LC-ωPBE-D3(BJ)/SMD//B3LYP-D4 gives the cleavage by HF2⁻ with NH4⁺ of the Si–O bond of Si(NH2)3–OSiH3, a silicon oxynitride cluster, in aqueous medium (3 additional explicit water molecules, 1 M preassociated etchant, associative pathway) (remark: this method missed its lab check; probably overstates the barrier, as another protonated group would leave first) a Δ‡G at 25 °C (greatest increase from the reactants or any preceding local minimum, counting those off the path) of 99.7 kJ mol⁻¹ and a common logarithm of the transition-state theory (TST) rate per bond per second with 1 molar pre-associated etchant at 25 °C of -4.7.
r2SCAN-D4/SMD//B3LYP-D4 gives the B-O bond-breaking step in the etching of borosilicate glass by aqueous H3PO4 + H3O⁺ (cluster model B(OH)F-OSi(OH)3) (3 additional explicit water molecules, 1 M preassociated etchant, associative pathway) (remark: this method missed its lab check) a Gibbs energy of activation at 25 °C taken as the largest increase from the reactants or any preceding minimum of 50.6 kJ mol⁻¹ and a common logarithm of the transition-state theory (TST) rate per bond per second with 1 molar pre-associated etchant at 25 °C of 3.9.
ωB97M-V/C-PCM//B3LYP-D4 gives the aqueous cleavage of the Si-B bond of SiH2(OH)-BH3⁻ (a cluster model of boron-doped silicon) by F⁻ with NH4⁺ (reactants plus 3 explicit H2O, preformed etchant complex conc. 1 M, direct non-adduct route) (remark: this method missed its lab check) a Gibbs energy of activation at 25 °C taken as the largest increase from the reactants or any preceding minimum of 117.7 kJ mol⁻¹ and a common logarithm of the transition-state theory (TST) rate per bond per second with 1 molar pre-associated etchant at 25 °C of -7.8.
LC-ωPBE-D3(BJ)/SMD//B3LYP-D4 predicts that the aqueous cleavage of the Ge-F bond of Ge(OH)3-F by HF2⁻ (3 further explicit waters, etchant at 1 mol/L, associative path) (remark: this method missed its lab check) has a Gibbs energy of activation at 25 °C taken as the largest increase from the reactants or any preceding minimum of 25.3 kJ mol⁻¹ and a log10 of the per-bond transition state theory rate in s⁻¹ at 25 °C in 1 M etchant of 8.4.
LC-ωPBE-D3(BJ)/SMD//B3LYP-D4 predicts that the aqueous cleavage of the In-N bond of In(OH)2(H2O)-NHIn(OH)2(H2O) (a cluster model of InN) by F⁻ (3 further explicit waters, etchant at 1 mol/L, a path on which the metal first binds the new group) (remark: this method missed its lab check; the metal has fewer neighbors than in many solids, so may react far more easily than its film; the metal may hold too few waters; ωB97M-V's barriers on metals are below measured ones; forms with a further bridge, which can be much lower, were left out) has a Gibbs energy of activation at 25 °C taken as the largest increase from the reactants or any preceding minimum of 66.0 kJ mol⁻¹ and a log10 of the per-bond transition state theory rate in s⁻¹ at 25 °C in 1 M etchant of 1.2.
r2SCAN-D4/SMD//B3LYP-D4 gives the aqueous cleavage of the Si-Si bond of SiF-Si across the dimer of a nine-atom cage cut from Si(100) and capped with H (a cluster model of silicon) by water (extra explicit H2O: 3, medium: pure water, mechanism: associative) (remark: this method missed its lab check) a Gibbs energy of activation at 25 °C taken as the largest increase from the reactants or any preceding minimum of 64.9 kJ mol⁻¹ and a log10 of the pseudo-first-order Eyring rate constant per bond in s⁻¹ at 25 °C in pure water of 1.4.
r2SCAN-D4/SMD//B3LYP-D4 gives the aqueous cleavage of the Si-C bond of Si(OH)-CH2 at a corner of the cage Si4(CH2)6, whose other corners bear H (a cluster model of SiC) by water (3 further explicit waters, in pure water, a second alternative to the lowest path found, direct path with no adduct) (remark: this method missed its lab check) a Gibbs energy of activation at 25 °C taken as the largest increase from the reactants or any preceding minimum of 190.7 kJ mol⁻¹.
LC-ωPBE-D3(BJ)/SMD//B3LYP-D4 gives Al-O bond breaking by H2O2(aq), without O-O scission, in Al2O3 modeled as an AlCl2(H2O)-OAl(OH)2(H2O) cluster (3 additional explicit water molecules, 1 M etchant, pathway in which the metal first binds the incoming group) (remark: this method missed its lab check; the metal has fewer neighbors than in many solids, so may react far more easily than its film; the metal may hold too few waters; ωB97M-V's barriers on metals are below measured ones; forms with a further bridge, which can be much lower, were left out) a Gibbs energy of activation at 25 °C taken as the largest increase from the reactants or any preceding minimum of 57.2 kJ mol⁻¹ and a log10 of the per-bond transition state theory rate in s⁻¹ at 25 °C in 1 M etchant of 2.8.
PBE0-D3(BJ)/SMD//B3LYP-D4 predicts that the SiF3-Ge(GeH3)3 + CH3C(O)OOH reaction in water (Si-Ge bond oxidation, cluster model of SiGe) (3 more waters included explicitly, 1 mol dm⁻³ etchant, oxidation proceeds stepwise) (remark: this method missed its lab check; ωB97M-V's barriers for Ge and SiGe are far above those from measured etch rates) has a Gibbs energy of activation at 25 °C taken as the largest increase from the reactants or any preceding minimum of 56.0 kJ mol⁻¹ and a log10 of the per-bond transition state theory rate in s⁻¹ at 25 °C in 1 M etchant of 3.0.
LC-ωPBE-D3(BJ)/SMD//B3LYP-D4 predicts that the aqueous cleavage of the B-N bond of B(NH2)2-NHB(NH2)2 (a cluster model of boron nitride) by water, assisted by H3PO4 (explicit solvation by 3 further H2O, 1 mol dm⁻³ etchant, by an associative mechanism) (remark: this method missed its lab check; probably overstates the barrier, as another protonated group would leave first) has a Gibbs energy of activation at 25 °C taken as the largest increase from the reactants or any preceding minimum of 63.0 kJ mol⁻¹ and a log10 of the per-bond transition state theory rate in s⁻¹ at 25 °C in 1 M etchant of 1.8.
ωB97M-V/SMD//B3LYP-D4 predicts that the cleavage by HF2⁻ with NH4⁺ of the Si–O bond of Si(NH2)(OH)2–OSiH3, a silicon oxynitride cluster, in aqueous medium (3 extra explicit H2O, [preassociated etchant] = 1 M, associative alternative to the lowest-energy path found) (remark: this method missed its lab check; the vibrations don't confirm a saddle) has a Gibbs energy of activation at 25 °C taken as the largest increase from the reactants or any preceding minimum of 72.4 kJ mol⁻¹.
r2SCAN-D4/SMD//B3LYP-D4 gives the aqueous reaction in which HCl breaks the Sn-O bond of the Sn(CH3)(OH)2-OSn(OH)2CH3 cluster (a model for a tin-oxo metal oxide resist) (3 extra explicit H2O, [etchant] = 1 M (pre-associated), not the lowest path found, metal first coordinates the incoming group) (remark: this method missed its lab check; the vibrations don't confirm a saddle; the metal has fewer neighbors than in many solids, so may react far more easily than its film; the metal may hold too few waters; ωB97M-V's barriers on metals are below measured ones; forms with a further bridge, which can be much lower, were left out) a Gibbs energy of activation at 25 °C taken as the largest increase from the reactants or any preceding minimum of 21.9 kJ mol⁻¹.
LC-ωPBE-D3(BJ)/SMD//B3LYP-D4 predicts that the aqueous cleavage of the Si-N bond of Si(OH)3-NHSiH3 (a cluster model of silicon nitride) by HF2⁻ (6 further explicit waters, etchant at 1 mol/L, associative path) (remark: this method missed its lab check; ωB97M-V's Si-N barriers are far below those from measured etch rates) has a Gibbs energy of activation at 25 °C taken as the largest increase from the reactants or any preceding minimum of 54.7 kJ mol⁻¹ and a log10 of the per-bond transition state theory rate in s⁻¹ at 25 °C in 1 M etchant of 3.2.
PBE0-D3(BJ)/SMD//B3LYP-D4 predicts that the aqueous cleavage of the Si-Br bond of Si(SiH3)3-Br (a cluster model of silicon after a halogen's etch) by OH⁻ (1 further explicit water, etchant at 1 mol/L, direct path with no adduct) (remark: this method missed its lab check; rough, as its top isn't a saddle; with so few waters the barrier may be far off) has a Gibbs energy of activation at 25 °C taken as the largest increase from the reactants or any preceding minimum of 33.8 kJ mol⁻¹ and a log10 of the per-bond transition state theory rate in s⁻¹ at 25 °C in 1 M etchant of 6.9.
LC-ωPBE-D3(BJ)/SMD//B3LYP-D4 gives the aqueous cleavage of the Si-H bond of SiH-H on an edge of a ten-atom cage cut from silicon and capped with H, as on a (100) face (a cluster model of silicon) by OH⁻ with N(CH3)4⁺ (3 extra explicit H2O, [preassociated etchant] = 1 M, associative alternative to the lowest-energy path found) (remark: this method missed its lab check) a Gibbs energy of activation at 25 °C taken as the largest increase from the reactants or any preceding minimum of 59.2 kJ mol⁻¹.
LC-ωPBE-D3(BJ)/SMD//B3LYP-D4 gives the aqueous cleavage of the Si-N bond of Si(OH)-NH at a corner of the cage Si4(NH)6, whose other corners bear H (a cluster model of silicon nitride) by HF (3 further explicit waters, etchant at 1 mol/L, an alternative to the lowest path found, associative path) (remark: this method missed its lab check; ωB97M-V's Si-N barriers are far below those from measured etch rates) a Gibbs energy of activation at 25 °C taken as the largest increase from the reactants or any preceding minimum of 18.8 kJ mol⁻¹.
PBE0-D3(BJ)/SMD//B3LYP-D4 predicts that the aqueous cleavage of the Si-N bond of Si(OSiH3)(NH2)2-NHSiH3 (a cluster model of silicon oxynitride) by OH⁻ with N(CH3)4⁺ (3 further explicit waters, etchant at 1 mol/L, its parts already together, associative path) (remark: this method missed its lab check; probably overstates the barrier, as another protonated group would leave first; ωB97M-V's Si-N barriers are far below those from measured etch rates) has a Δ‡G at 25 °C (greatest increase from the reactants or any preceding local minimum, counting those off the path) of 60.2 kJ mol⁻¹ and a common logarithm of the transition-state theory (TST) rate per bond per second with 1 molar pre-associated etchant at 25 °C of 2.3.
ωB97M-V/SMD//B3LYP-D4 gives Si–O bond cleavage in SiF3-OSiH3 (a cluster model of SiO2) by HF in aqueous solution (cluster-continuum, 1 added explicit waters, etchant at 1 M, addition–elimination via an adduct) (remark: this method missed its lab check) a Gibbs energy of activation at 25 °C taken as the largest increase from the reactants or any preceding minimum of 58.4 kJ mol⁻¹, a log10 of the per-bond transition state theory rate in s⁻¹ at 25 °C in 1 M etchant of 2.6 and a log10 k_Eyring (second order, per bond, k in L mol⁻¹ s⁻¹, dilute limit, 25 °C) of 2.6.
ωB97M-V/C-PCM//B3LYP-D4 gives the aqueous cleavage of the B-O bond of B(OH)2-OSi(OH)3 (a cluster model of borosilicate glass) by water (no further explicit waters, etchant at 1 mol/L, direct path with no adduct) (remark: this method missed its lab check) a Gibbs energy of activation at 25 °C taken as the largest increase from the reactants or any preceding minimum of 151.7 kJ mol⁻¹ and a log10 of the pseudo-first-order Eyring rate constant per bond in s⁻¹ at 25 °C in pure water of -13.8.
LC-ωPBE-D3(BJ)/SMD//B3LYP-D4 predicts that solution-phase Si–Br scission by H3PO4 (halogen-etched silicon model cluster Si(SiH3)3–Br, water as solvent) (explicit solvation by 3 further H2O, 1 mol dm⁻³ etchant, by an associative mechanism) (remark: this method missed its lab check) has a Gibbs energy of activation at 25 °C taken as the largest increase from the reactants or any preceding minimum of 29.0 kJ mol⁻¹ and a log10 of the per-bond transition state theory rate in s⁻¹ at 25 °C in 1 M etchant of 7.7.
r2SCAN-D4/SMD//B3LYP-D4 predicts that Sc–O bond cleavage in ScCl2(H2O)-OSc(OH)2(H2O) (a cluster model of Sc2O3) by HF in aqueous solution (3 additional explicit water molecules, 1 M etchant, pathway in which the metal first binds the incoming group) (remark: this method missed its lab check; the metal has fewer neighbors than in many solids, so may react far more easily than its film; the metal may hold too few waters; ωB97M-V's barriers on metals are below measured ones; forms with a further bridge, which can be much lower, were left out) has a Gibbs energy of activation at 25 °C taken as the largest increase from the reactants or any preceding minimum of 48.3 kJ mol⁻¹ and a log10 of the per-bond transition state theory rate in s⁻¹ at 25 °C in 1 M etchant of 4.3.
ωB97M-V/C-PCM//B3LYP-D4 predicts that the breaking of the Si-N bond by H2PO4⁻(aq) in SiN_x modeled as the cluster Si(OH)3-NHSi(OH)3 (explicit solvation by 3 further H2O, 1 mol dm⁻³ etchant, by an associative mechanism) (remark: this method missed its lab check; ωB97M-V's Si-N barriers are far below those from measured etch rates) has a Gibbs energy of activation at 25 °C taken as the largest increase from the reactants or any preceding minimum of 65.9 kJ mol⁻¹ and a log10 of the per-bond transition state theory rate in s⁻¹ at 25 °C in 1 M etchant of 1.2.
ωB97M-V/SMD//B3LYP-D4 gives the aqueous H2O2 etch step on an oxidized Ge nitride surface (cluster GeF3-NHGe(OH)3, Ge-N bond broken, O-O bond kept) (explicit solvation by 3 further H2O, 1 mol dm⁻³ etchant, by an associative mechanism) (remark: this method missed its lab check; rough, as its top isn't a saddle) a Δ‡G at 25 °C (greatest increase from the reactants or any preceding local minimum, counting those off the path) of 52.9 kJ mol⁻¹ and a log10 of the per-bond transition state theory rate in s⁻¹ at 25 °C in 1 M etchant of 3.5.
LC-ωPBE-D3(BJ)/SMD//B3LYP-D4 gives Si nitride Si-N scission by H2SO4 (Si(NHSiH3)3-NH2 cluster, aqueous phase) (3 extra explicit H2O, [preassociated etchant] = 1 M, associative alternative to the lowest-energy path found) (remark: this method missed its lab check; rough, as a constrained structure stands in for a saddle; ωB97M-V's Si-N barriers are far below those from measured etch rates) a Gibbs energy of activation at 25 °C taken as the largest increase from the reactants or any preceding minimum of 74.4 kJ mol⁻¹.